Computed values

- Cu2O(100) slab with 5.6 bridge-bonded OH per nm² (native Cu oxide model), trimethylaluminium adsorbed, surface cell area 1.43 nm²: transition-state theory on HSE06-D3(BJ)//r2SCAN+rVV10 (remark: not checked against measurements) Arrhenius activation energy for molecular desorption (250 °C) 1.41 eV, log10[k_des,mol (s⁻¹)] at 150 °C 1.2, log10[k_des,mol (s⁻¹)] at 250 °C 4.4, log10[k_des,mol (s⁻¹)] at 350 °C 6.5, log10[k_des,mol (s⁻¹)] at 450 °C 8.1